{"compound": "WO3N2H4", "space_group": "#154", "method": "r2SCAN+U+rVV10", "shear modulus [GPa]": 22.7, "Young's modulus [GPa]": 56.8, "Poisson ratio": 0.25, "density [g/cm³]": 5.00, "hydrostatic bulk modulus [GPa]": 38.1, "universal anisotropy index": 1.4}